Calculated properties

Compound, System, Method, Remark, Result
low-density amorphous InGaZnO₄ (4.75 g/cm³), "In atom (bonded to 5 O; to 6 O without the defect; 2.62 Å from the defect) at an O vacancy holding two H (charge +2; as one H on metal and a hydroxyl; the missing O was bonded to 2 In, 1 Ga and 1 Zn; nearest metals Zn at 2.0 Å, Ga at 2.1 Å, In at 2.6 Å, In at 2.7 Å and Ga at 3.3 Å)", r2SCAN, "such values missed their lab check, which had only other elements; a learned potential made the glass; the sign means little, as η is near 1", indium-115 quadrupolar coupling C_Q 213 MHz; quadrupole asymmetry parameter η 0.95
bare Cu(111) slab, "reaction thiophene → C4H4S* (with its ring open), 0.88 nm² surface unit cell", optB88-vdW//r2SCAN+rVV10, r2SCAN+rVV10 missed its lab check on barriers, "E_TS − E_IS, with the adsorbed state as initial state (IS) 0.98 eV; ΔE_TS (vs. separated reactants) 0.34 eV"
Si-N bond scission by aqueous HF in Si(NH₂)(OH)₂-N(SiH₃)₂ (a model cluster for Si3N4), "explicit solvation by 3 further H2O, 1 mol dm⁻³ etchant, by an associative mechanism", ωB97M-V/SMD//B3LYP-D4, "this method missed its lab check; the change with temperature is unreliable; probably overstates the barrier, as another protonated group would leave first; a lower path may exist; ωB97M-V's Si-N barriers are far below those from measured etch rates", "maximum Gibbs energy rise from the reactants or any minimum to a later transition state at 80 °C 78.2 kJ mol⁻¹; log₁₀(k_TST/s⁻¹) per bond (80 °C, [etchant] = 1 M) 1.3"
an isolated pair of neutral Ar and La atoms, "lowest electronic state found, relative to the separate atoms", scalar-relativistic r2SCAN, not checked against measurements; r2SCAN's free La atom has a configuration that isn't the lowest in CCSD(T), interaction energy ΔE_int at 2.8 Å 0.274 eV; interaction energy ΔE_int at 3 Å 0.127 eV; interaction energy ΔE_int at 3.25 Å 0.051 eV; interaction energy ΔE_int at 3.5 Å 0.021 eV